Q: What does transition-state theory on r2SCAN+rVV10 give for the reaction H2(g) + F* → H* + HF(g) (exchange with a surface group; the two bonds swap partners) at a surface Si atom on F-covered Si(001)-2×1 (2.36 nm² cell) (remark: not checked against measurements)?
A: The log10 of the reaction rate per free site in s⁻¹ from the gas at 1 Torr and 400 °C is -10.9, the log10 of the reaction rate per free site in s⁻¹ from the gas at 1 Torr and 600 °C is -7.5, the log10 of the reaction rate per free site in s⁻¹ from the gas at 1 Torr and 800 °C is -5.3 and the log10 of the reaction rate per free site in s⁻¹ from the gas at 1 Torr and 1000 °C is -3.8.